DFT results

Within r2SCAN, YRhTe in F-43m is found to have a B_0 of 106 GPa.
Within r2SCAN, tetragonal Mn₂FeAl₃ in No. 123 is found to have a C11 of 261 GPa, a C12 of 13.2 GPa, a C13 of 96.8 GPa, a C33 of 146 GPa, a C44 of 120 GPa and a C66 of 64.8 GPa.